First-principles data

Task: estimate the r²SCAN result for a vanadium dopant on an Y site in YAG (Al5Y3O12).
Answer: local moment on the V atom (charge -1, in its PAW sphere) 2.64 μB